Crystal  Symmetry  System  Method  Remark  Result  measured
GePb$_3$  I$\bar{4}$2d, No. 122  -  DFT-LDA  -  V/N 33.0 Å³/atom  -
Mg4Sc4ZnAg  Cmmm  -  HSE06 hybrid DFT  -  calculated band gap 0.00 eV  -
Ti$_2$CoS$_3$  P6$_3$22, No. 182  -  WC  not the ground state  net magnetic moment μ 0.46 μB/atom  -
LaAuZnGa$_2$  I$\bar{4}$m2, No. 119  -  optB88-vdW  doubtful: it includes the strain energy of another functional's geometry  formation energy per atom -0.62 eV per atom  -
Co$_3$Ag$_2$Ni$_3$  P3m1, No. 156  -  HSE06 hybrid DFT  -  V/N 13.3 Å³/atom  -
BaSrSe2O6  R-3  +0.5% uniaxial strain along [1-100]  GGA-PBEsol  -  total energy per atom referenced to zero strain 0.088 meV atom⁻¹; uniaxial stress (+ tensile, − compressive) 0.324 GPa  -
Hf$_2$VAu  P4/mmm, No. 123  -  HSE12s  -  elastic constant C$_{13}$ 117.6 GPa; elastic constant C$_{33}$ 170.9 GPa; elastic constant C$_{44}$ 59.92 GPa; Poisson's ratio (Hill) 0.367; polycrystalline longitudinal sound velocity 3.810 km/s; polycrystalline transverse sound velocity 1.744 km/s  -
CoIr$_3$Sb$_4$Se$_4$  R3, No. 146  -  r2SCAN meta-GGA  -  V/N 19.7 Å³/atom  -
Lu2TaNbSe8  C2  -  PET-OMat-S (machine-learned potential)  -  polycrystalline shear modulus in the Voigt-Reuss-Hill approximation 25.19 GPa; modulus of elasticity (Hill average) 66.18 GPa; highest Gamma-point phonon wavenumber of the calculated cell 264.6 cm⁻¹; ΔH$_{mix}$ relative to LuNbSe$_4$ (C2/c) and LuTaSe$_4$ (C2/c) 0.346 meV atom⁻¹; Poisson's ratio (Hill) 0.313; polycrystalline longitudinal sound velocity 3.612 km/s  -
IrPb  Cmcm, No. 63  -  GGA-PBEsol  -  density 16.02 g cm⁻³; mean nearest-neighbour distance 2.766 Å; a-axis length 4.138 Å; unit-cell edge length b 7.142 Å; lattice parameter c 5.605 Å; average Pb-site bond length (8 nearest neighbors) 2.993 Å  -
Y$_3$Sc$_2$In$_2$N$_7$  I4/mmm, No. 139  -  HSE06 hybrid DFT  -  calculated band gap 1.32 eV  -
Na$_2$In$_2$TeSe$_3$  C2, No. 5  -  PBEsol+D3(BJ)  -  reciprocal of the direction-averaged inverse hole effective mass 0.460 m_e  -
NbMo2C2  R-3m  -  PET-OMAD-S (machine-learned potential)  -  V/N 11.8 Å³/atom  -
scandium monosilicate  I4$_1$/amd, No. 141  -  mBJ  -  average electron effective mass 0.96 m_e  -
AuCd$_2$Ga  R3m, No. 160  -  r2SCAN meta-GGA  -  formation energy per atom -0.03 eV per atom  -
NaAlTe$_2$  P$\bar{4}$m2, No. 115  -  PET-MAD-S 1.6 (machine-learned potential)  -  V/N 34.1 Å³/atom  -
Y$_2$ScInO  P4/mmm, No. 123  -  OFR2  -  N(E) within ~0.2 eV of E$_F$ 0.688 states/eV per atom  -
Ga$_3$AlBSb$_5$  Imm2, No. 44  -  HISS  -  calculated direct band gap 0.781 eV  -
Cu2ZnSiS4  Pc  +2% uniaxial strain along [100]  DD-RSH-CAM  -  calculated band gap 3.59 eV  unstrained Cu2ZnSiS4 (orthorhombic, wurtzite-derived, Pmn21): band gap 3.25 eV
Ge$_3$Si  Pmma, No. 51  biaxial ε$_∥$ = +1.5%, (010) plane  GGA-PBEsol  -  V/N 22.5 Å³/atom  -
tetragonal Rh$_2$CoSb  -  -  GGA-PBEsol  -  minimum optical phonon frequency ω$_{min}$ at the Γ point (imaginary modes negative) 121.3 cm⁻¹  -
aluminium niobate  I4$_1$md, No. 109  shear strain of +2.25% between the [001] and [100] directions  HSE06 hybrid DFT  -  minimum optical phonon frequency ω$_{min}$ at the Γ point (imaginary modes negative) 81.84 cm⁻¹  -
SbSeCl  C2/m  +2% biaxial strain in the (100) plane  r2SCAN+D3(BJ)  -  V/N 28.2 Å³/atom  -
InBiO$_4$  P2/c, No. 13  at the lattice parameters of YBiO$_4$  HSE06 hybrid DFT  -  calculated direct band gap 0.805 eV  -
AgGa2PSe2  I-4m2  -  GW (G₀W₀@HSE06)  -  calculated direct band gap 1.614 eV  -
CaReF$_6$  R$\bar{3}$, No. 148  biaxial ε$_∥$ = -2%, (11$\bar{2}$0) plane  HSE06 hybrid DFT  -  calculated band gap 4.07 eV  -
Zn$_4$Pd$_2$GaAl  P$\bar{6}$m2, No. 187  -  SevenNet-l3i5 (machine-learned potential)  -  formation energy per atom -0.39 eV per atom  -
HfSn$_2$PtS$_8$  C2/m, No. 12  biaxial ε$_∥$ = -1.5%, (100) plane  DFT-LDA  -  calculated direct band gap 0.690 eV  -
Sr$_4$SSe$_3$  P4/mmm, No. 123  -  DFT-LDA  -  V/N 28.1 Å³/atom  -
Ge$_4$Sn  R3m, No. 160  -  HSE06 hybrid DFT  -  formation energy per atom 0.05 eV per atom  -
sodium tetrathioantimonate  P$\bar{4}$3m, No. 215  -  M11-L  -  calculated band gap 1.29 eV  -
BeMgGe$_2$As$_4$  I$\bar{4}$2m, No. 121  -  r2SCAN meta-GGA  -  a-axis length 5.625 Å; lattice parameter c 11.16 Å; density 4.499 g cm⁻³; mean nearest-neighbour distance 2.344 Å  -